First-principles data

Within PBEsol, randomly placed Al vacancies in RuAl (space group Pm-3m) (2.8 per 100 lattice sites, or 6% of the Al sites, begun with parallel moments) (remark: relaxed without spin) is found to have a typical nearest-neighbor distance d(Al–Al) of 2.92 angstrom, a typical nearest-neighbor distance from Al to Ru of 2.55 angstrom and a typical nearest-neighbor distance d(Ru–Ru) of 2.94 angstrom.